NbPt3S6Se2 (P2/m), -1% biaxial strain in the (100) plane | GFN1-xTB (tight binding) | mean density of states in a window of roughly ±0.4 eV centred on E_F: 0.646 states/eV per atom | E(ε) − E(0): 0.105 meV atom⁻¹ | mean in-plane normal stress in the tension-positive convention: -0.180 GPa
NbTi3O8 (C222) | PBE (remark: doubtful) | mean density of states in a window of roughly ±0.4 eV centred on E_F: 0.348 states/eV per atom | spin polarization near the Fermi level: 26.71 %
BiPd (Cmc21) | PBEsol | mean density of states in a window of roughly ±0.4 eV centred on E_F: 0.451 states/eV per atom
tetragonal WMoRuO₉ (P4mm), +1% (110) biaxial strain | PBEsol (remark: doubtful) | mean density of states in a window of roughly ±0.4 eV centred on E_F: 0.304 states/eV per atom